Calculated properties

* zinc(II) oxide, Os-for-Zn substitution (Os(Zn)), net magnetization 1 μB (q = +3), 0 μB (q = +2): HISS mass-weighted structural difference ΔQ = (Σ m_i ΔR_i²)^½ between charge states +3 and +2 2.36 amu^½ Å, maximum ionic displacement between the +3 and +2 charge states 0.14 Å
* diamond (carbon), substitutional Hf (Hf(C)), q = -1, S = 1/2, near-D2d symmetry: HSE06 net unpaired spin on all carbon atoms combined 0.59 electrons, net unpaired spin on all hafnium atoms combined 0.41 electrons
* reaction MoH2(EtCp)2* → MoH(EtCp)2* + H* on Mo(110) precovered with 9.1 CO per nm², lateral cell area: 1.75 nm²: rev-vdW-DF2 (remark: this method missed its lab check on clean surfaces' barriers) E_TS − E(gas-phase reactant) -2.85 eV, transition-state energy relative to that on the clean surface, both referenced to the gas phase 1.77 eV
* formation of RhH(CH2CHCH2)Br(CO)2 from Rh(CH2CHCH2)(CO)2 and HBr by gas-phase oxidative addition: CCSD(T)//ωB97X-D3(BJ) (remark: the same calculation in ωB97M-V missed its lab check on transition metals' reaction enthalpies; the path may end in a higher isomer of the product) molar reaction enthalpy Δ_rH at T = 298 K -49.4 kJ mol⁻¹
* β-Si3N4(0001) with 6.0 NH2 and 6.0 NH per nm², reaction N-H* + SnCl4 → N-SnCl3* + HCl (first ligand exchange), 1.50 nm² cell: r2SCAN+rVV10 ZPVE correction to ΔE‡ referenced to the adsorbed reactants 0.00 eV, ΔZPE (separated reactants → transition state) 0.02 eV, change in zero-point energy upon adsorption, before any reaction 0.02 eV, ZPE contribution to ΔE_rxn (separated products relative to separated reactants) -0.13 eV
* dinickel silicide (space group Pnma), Cl interstitial (Cl(i)), most favorable position, Cl surrounded by 4 Ni and 2 Si atoms, with respect to Cl in gaseous Cl2: PBEsol on rescaled r2SCAN geometries (remark: not checked against measurements; the small cell strains the interstitial, raising its energy) energy of solution ΔE_sol (ZPE not included) 5.69 eV, dissolution energy with r2SCAN zero-point correction 5.72 eV
* non-crystalline Ga-Zn oxide of metal composition Ga:Zn = 5:1, Zn atom (bonded to 4 O and 1 H; to 4 O without the defect; 2.06 Å from the defect) at interstitial H (charge -1; as H on metal; nearest metals Ga at 1.5 Å, Zn at 2.1 Å, Ga at 2.5 Å, Ga at 2.8 Å and Ga at 2.9 Å): HSE06 on r2SCAN geometries (remark: such values missed their lab check; a learned potential made the glass; usually not the lowest form at this charge) ⁶⁷Zn NQCC (C_Q) 20.9 MHz
* amorphous indium gallium zinc oxide with an atomic ratio of In:Ga:Zn = 5:1:6, O atom (bonded to 2 In, 1 Ga and 1 Zn; 2.54 Å from the defect) at an O vacancy holding one H (charge +1; as H on metal; the missing O was bonded to 3 In and 1 Ga; nearest metals Ga at 1.7 Å, In at 2.4 Å, In at 2.4 Å, In at 2.8 Å and Zn at 3.5 Å): LAK on r2SCAN geometries (remark: such values missed their lab check; a learned potential made the glass) oxygen-17 quadrupolar coupling C_Q 2.68 MHz
* N/Rh(100) with 13.9 N atoms nm⁻² adsorbed on the originally clean surface, reaction 1/2 N2(g) → N(surface), A = 1.15 nm² per surface cell: rev-vdW-DF2//r2SCAN+rVV10 (remark: r2SCAN+rVV10 missed its lab check; a rebuilt layer, which a real surface needn't reach; r2SCAN+rVV10's magnetism here may be an artefact) integral reaction energy at this coverage, averaged from zero coverage 0.15 eV, average reaction energy from 10.5 per nm² to this coverage 0.83 eV
* amorphous Al2O3 bearing 7.2 OH groups per square nanometer, C atom (in a molecule with no bond to the surface; bonded to 3 H and C; one of 4 alike) of intact adsorbed SiH3(NiPr2), surface coverage 0.90 nm⁻²: HSE06 ΔSCF on r2SCAN+rVV10 geometries (remark: its lab check passed, but had no case like this; one small patch, and a learned potential made the glass; the surface is metastable, as it has a lower form) BE(C 1s) relative to E_vac of the surface prior to adsorption (single-line experimental calibration) 290.11 eV
* NbB2 (space group P6/mmm), Ca migration by the vacancy mechanism, on Nb's site, paired with a vacancy of Nb: r2SCAN calcium Bader net charge in the minimum-energy state 1.15 e, magnetic moment of the calcium atom in the minimum-energy configuration 0 μ_B, ΔV_rel (ground state) -0.2 Å3, d_min(Ca-B) in the lowest-energy configuration 2.47 Å, d_min(Ca-Nb) in the lowest-energy configuration 3.12 Å
* clean rutile GeO2(110) slab, ordered monolayer of the amine C12H27N (R-NH2 → RNH2*, R = dodecyl), grafting density 2.8 molecules/nm², 1 per simulation cell: r2SCAN+rVV10 on rev-vdW-DF2 geometries (remark: not checked against measurements; sensitive to the slab's thickness) SAM formation energy per molecule vs the unfunctionalized surface and gas-phase precursor (negative if exothermic) -2.92 eV
* aluminium (space group Fm-3m), randomly distributed substitutional Cu on Al sites, concentration of 25.0 per 100 host sites: r2SCAN on PBEsol geometries g(E_F), electronic density of states per atom at the Fermi level 0.32 states/(eV atom)
* SrTiO3 in the cubic Pm-3m structure with 6.25% of the Ti atoms replaced by W (1.0×10²¹ cm⁻³), periodically doped with neutral impurities, r2SCAN cell parameters from before doping, excluding SOC: TASK on r2SCAN geometries (remark: the same calculation in HSE06 missed its lab check) rigid-band electron optical effective mass of the undoped host at equal carrier density 0.803 m_e, unscreened Drude plasma frequency of the pure host with equivalent rigid-band electron doping 1.90 eV
* Ge-doped InSb (F-43m, 2.3×10²⁰ cm⁻³, 1.56% of Sb sites substituted), periodic doping, neutral charge state, lattice vectors held at pristine r2SCAN+rVV10 values, SOC off: r2SCAN (remark: not checked against measurements) impurity scattering potential for holes (rms matrix element times cell volume) at q = 0.42 Å⁻¹ and 0.18 eV from the valence band edge 47 eV Å³
* N substituting for O near the a-HfO2/a-InGaZn4O7 interface, at a depth of 6.5 Å in amorphous InGaZn4O7 from interface 2, with 1 Ga, 1 In and 2 Zn nearest neighbors: HSE06 (remark: one site in one model; includes a wider rearrangement of the stack; not converged with the cell's size; an unsure charge correction; this method missed its lab check) effective correlation energy U (negative for negative-U behavior), charge state +4 -0.77 eV, effective correlation energy U (negative for negative-U behavior), charge state +3 0.01 eV, effective correlation energy U (negative for negative-U behavior), charge state +2 0.26 eV
* non-crystalline Ga-Zn oxide of metal composition Ga:Zn = 2:1, O atom (bonded to 2 Ga and 1 Zn; 3.33 Å from the defect) at an O vacancy holding one H (charge -1; as H on metal; the missing O was bonded to 2 Ga and 1 Zn; nearest metals Ga at 1.4 Å, Zn at 1.8 Å, Ga at 2.2 Å, Ga at 3.1 Å and Ga at 3.2 Å): r2SCAN (remark: such values missed their lab check; a learned potential made the glass; metals trap two of the electrons) oxygen-17 quadrupolar coupling C_Q 5.44 MHz, asymmetry parameter of the nuclear quadrupole interaction 0.63
* ordered Ga0.75Al0.25P (space group P-43m), Na-for-Al substitution (Na(Al)), atomically ordered alloy: DD-RSH-CAM (remark: this charge state isn't settled) r_min(Na–Ga), charge state q = +4 2.52 Å, sodium displacement from the lattice site in the +4 charge state 2.44 Å, r_min(Na–P), charge state q = 0 2.61 Å, sodium displacement from the lattice site in the 0 charge state 0.34 Å, r_min(Na–P), charge state q = -1 2.56 Å, sodium displacement from the lattice site in the -1 charge state 0.24 Å
* gallium(III) arsenide, C interstitial (C(i)), net magnetization 2 μB (q = 0), 1 μB (q = -1): HSE06 (remark: the spin is unsure; other motions may carry the capture; one vibration describes it poorly; such barriers missed their lab check, and real ones can be far lower) Marcus barrier for valence-band hole capture by the -1 charge state 0.19 eV
* Al(N(CH3)2)3 adsorbed on Al-terminated θ-CuAl2(001) precovered with 3.8 N(CH3)2 per nm², 1.83 nm² cell: optB88-vdW//rev-vdW-DF2 (remark: a rough estimate, and no saddle) barrier to passage of the molecule through the surface layer, measured from the gas phase 0.36 eV
* HfO2 (polar orthorhombic, Pca2_1) with Sr on 3.12% of cation sites and O-site vacancies of which 1.56% of O sites are compensating and 1.56% uncompensated, σ = 0, single SQS configuration, Hf31SrO62: r2SCAN+rVV10 mean Bader net atomic charge on strontium 1.59 e, mean Bader net atomic charge on hafnium 2.69 e, mean Bader net atomic charge on oxygen -1.37 e
* one additional C atom incorporated in an amorphous Ru80P20 matrix, mean across supercells: r2SCAN on a learned potential's geometries (remark: a learned potential made the glass; too high, as those sites weren't relaxed in DFT) median of the other sites' energies referenced to the most stable site 1.53 eV
* anatase TiO2(101) fluorinated to 5.2 terminal and 5.2 bridging F per nm², surface Ti atom (bonded to 2 F and 4 O, and to O of the adsorbate; 1.5 Å below the adsorbate-free surface's top heavy atom) beside intact adsorbed EtOH, surface coverage 0.86 nm⁻²: r2SCAN+rVV10 d_min(Ti–F) 1.76 Å, longest Ti–F bond length 1.96 Å, d_min(Ti–O) 1.89 Å, longest Ti–O bond length 2.23 Å, Ti–O(ads) bond length 2.16 Å
* magnesia, Hf-for-Mg substitution (Hf(Mg)), net magnetization 0 μB (q = +2), 1 μB (q = +1): HSE06 (remark: such values missed their lab check) energy released on relaxing charge state +2 from the equilibrium geometry of charge state +1 to its own 1.30 eV, S (q = +2, from the q = +1 geometry) 16, effective harmonic phonon energy of the q = +2 potential energy curve in the +2/+1 configuration coordinate diagram 78 meV, effective harmonic phonon energy of the q = +1 potential energy curve in the +2/+1 configuration coordinate diagram 76 meV, FWHM at 0 K of the luminescence from hole capture by a centre of charge +1 0.75 eV
* gaseous V(vinyl)4, name: tetravinylvanadium: binary-encounter-Bethe (BEB) theory on G0W0 levels//ωB97X-D3(BJ) (remark: not checked against measurements) total electron impact ionisation cross-section at 70 eV 26.4 Å², total electron impact ionisation cross-section at 100 eV 25.5 Å², total electron impact ionisation cross-section at 200 eV 20.1 Å², total electron impact ionisation cross-section at 500 eV 11.8 Å², total electron impact ionisation cross-section at 1000 eV 7.12 Å²
* gaseous Mo(CO)5(N2), name: pentacarbonyl(dinitrogen)molybdenum: binary-encounter-Bethe (BEB) theory on G0W0 levels//ωB97X-D3(BJ) (remark: not checked against measurements) total electron impact ionisation cross-section at 10 eV 0.942 Å², total electron impact ionisation cross-section at 12 eV 1.92 Å², total electron impact ionisation cross-section at 15 eV 3.26 Å², total electron impact ionisation cross-section at 20 eV 7.39 Å², total electron impact ionisation cross-section at 30 eV 14.7 Å², total electron impact ionisation cross-section at 50 eV 21.4 Å²
* a bilayer of GaSe-type Ga2SeTe (Se-Ga-Ga-Te from the bottom) on GaSe-type Ga2SeTe (Te-Ga-Ga-Se from the bottom) in AbbA BccB stacking, sites lettered from the bottom, anions in capitals: optB86b-vdW (remark: not checked against measurements) E_VBM − E_vac (top side) -5.135 eV, E_CBM − E_vac (top side) -4.139 eV
* monoclinic hafnium dioxide (space group P21/c), Se-for-O substitution (Se(O)), charge +1, spin 1/2, on the O site with 3 Hf at a mean 2.08 Å, about C1 symmetry, nucleus: Hf with 6 O at 2.04 to 2.19 Å and 1 Se at 2.49 Å, 2.49 Å from the atom with the most spin: HSE06 (remark: this charge is never the stable one; the isotropic part lacks core polarization) A_iso(¹⁷⁷Hf) -13.7 MHz, ¹⁷⁷Hf anisotropic hyperfine parameter b (A∥ = a + 2b) -0.65 MHz
* BPSG dielectric containing three boron and two phosphorus atoms per 14 silicon atoms (represented by Si28B6P4O75), reaction B-O + HBr → B-Br + H-O of one molecule with one B-O bond, at one 1.38 Å bond of the attacked BO3 unit, selected for low transition-state energy, the leaving O bridging 1 B and 1 Si at an angle of 127°: PBE0-D3(BJ) on r2SCAN+rVV10 geometries (remark: the same calculation in r2SCAN+rVV10 missed its lab check on reaction energies; the glass is a bond-switching model) ΔE_r with respect to the isolated gas molecule and the empty glass host (exothermic if < 0) 0.06 eV
* H/Si(110) (initially one H atop each surface Si) with 1.6 × 10¹⁴ cm⁻² of added HCl, recoil ejection of H from the surface, H atom 1.12 Å below the topmost atom, with 1 H-Si bond to the surface, recoil along the outward surface normal, 1.25 nm² cell, 0 K: r2SCAN molecular dynamics (remark: this method missed its lab check on differences between elements' cohesive energies) threshold recoil energy E_th 3.98 eV, ratio of threshold recoil energy to frozen-atom removal energy 1.08
* the reaction SiClI* → SiI* + Cl* on Si/Ti-terminated Ti5Si3(0001): harmonic transition-state theory on RPBE//rev-vdW-DF2 (remark: the program warned about an electronic state; no saddle, and the path may rise further) 200 °C forward rate constant, log10(k/s⁻¹) 10.3, 300 °C forward rate constant, log10(k/s⁻¹) 10.8, 400 °C forward rate constant, log10(k/s⁻¹) 11.1, 300 °C reverse rate constant per site at unit coverages, log10(k/s⁻¹) 3.9
* amorphous In-Ga-Zn oxide (In:Ga:Zn = 1:2:1), O atom (bonded to 1 In, 1 Ga and 2 Zn; 3.60 Å from the defect) at an O vacancy with one H 2.3 Å away (charge -1; as H on metal; the missing O was bonded to 1 In, 2 Ga and 1 Zn; the metals nearest to the vacant site are Ga at 1.6 Å, In at 1.7 Å, Ga at 2.5 Å, Zn at 2.6 Å and In at 3.7 Å): r2SCAN (remark: not checked against measurements; a learned potential made the glass; metals trap two of the electrons, and in HSE06 such forms are almost never as stable as charge +1; without the cell's charged background, about 0.2 eV higher per unit of positive charge; with the core hole its sign may differ) initial-state O 1s core-level binding energy shift relative to the O average in the defect-free film 0.41 eV, initial-state ΔBE(O 1s) vs. the same atom without the defect 0.20 eV